Computed values

When Ca incorporated on the Pd sublattice (CaPd) in palladium ditelluride (P3̄m1, no. 164) (1 of 9 replaced) is calculated with HSEsol, the DOS near E_F (about ±0.4 eV) is 0.382 states/eV per atom.
We ran mBEEF on Hf incorporated on the Ca sublattice (HfCa) (next to 3 Ca, 1 Mg and 12 Pd) in Ca3 Mg1 Pd8 (R3m, no. 160) (1 of 12 replaced) and found that its DOS near E_F (about ±0.4 eV) is 0.582 states/eV per atom.
We ran MS-PBEl on Al3 Si1 Sr1 (I4mm, no. 107) and found that its DOS near E_F (about ±0.4 eV) is 0.371 states/eV per atom.
We ran HSE06 hybrid DFT on Pd1 Pt4 V5 (P4/mmm, no. 123) and found that its DOS near E_F (about ±0.4 eV) is 0.437 states/eV per atom.
We ran OFR2 on neutral H at an interstitial site (Hᵢ) in Ta3 W2 (I4/mmm, no. 139) (25-atom supercell) and found that its DOS near E_F (about ±0.4 eV) is 0.840 states/eV per atom.
We ran rev-vdW-DF2 on Re substituting for Si in 1T-SiTe2 (P-3m1) (25% Re) and found that its DOS near E_F (about ±0.4 eV) is 0.608 states/eV per atom.
When Te incorporated on the S sublattice (Te(S)) (next to 3 Sn) in S8 Sn3 V1 (R3̄m, no. 166) (1 of 16 replaced) is calculated with DFT-LDA, the DOS near E_F (about ±0.4 eV) is 0.413 states/eV per atom, the spin polarisation in the vicinity of the Fermi level is 11.24 %, the net spin magnetisation per cell is 1.128 μB and the largest local magnetic moment (spin contribution) is 0.826 μB.
When Cu incorporated on the Ni sublattice (CuNi) (next to 8 Al and 6 Ni) in Al4 Ni3 Ru1 (P4/mmm, no. 123) (1 of 12 replaced) is calculated with GGA-PBEsol, the DOS near E_F (about ±0.4 eV) is 0.451 states/eV per atom.
We ran rMS-RPBEl on Sb incorporated on the Ge sublattice (SbGe) (site 1 of 4) in Ge4 Ni6 Pt1 (P3m1, no. 156) (1 of 12 replaced) and found that its DOS near E_F (about ±0.4 eV) is 0.482 states/eV per atom.
When P substituting for S in CoTeS2 (R-3m) (25% P) is calculated with HSE12s, the DOS near E_F (about ±0.4 eV) is 0.286 states/eV per atom.
We ran GGA-PBEsol on delafossite RhPdO₂ and found that its DOS near E_F (about ±0.4 eV) is 0.273 states/eV per atom.
We ran r²SCAN+rVV10 on Co4 Ge3 Si1 W2 (Amm2, no. 38) and found that its DOS near E_F (about ±0.4 eV) is 0.682 states/eV per atom.
We ran rev-vdW-DF2 on Hf2 O8 Ti1 V1 (Pmmm, no. 47) and found that its DOS near E_F (about ±0.4 eV) is 0.230 states/eV per atom, its spin polarisation in the vicinity of the Fermi level is 95.46 % and its largest local magnetic moment (spin contribution) is 1.013 μB.
When a neutral Ru vacancy (VRu) in Cu1 Nb1 Ru2 (P4/mmm, no. 123) (32-atom supercell) is calculated with BEEF-vdW, the DOS near E_F (about ±0.4 eV) is 0.904 states/eV per atom.
We ran HSE06 hybrid DFT on Ir incorporated on the Ni sublattice (IrNi) in L12 Ni₃Sn (Pm3̄m, no. 221) (1 of 24 replaced) and found that its DOS near E_F (about ±0.4 eV) is 0.527 states/eV per atom.
When a neutral Ta vacancy (VTa) (8-fold site) in Mo3 Ta4 (I4/mmm, no. 139) (35-atom supercell) is calculated with GAM, the DOS near E_F (about ±0.4 eV) is 1.005 states/eV per atom.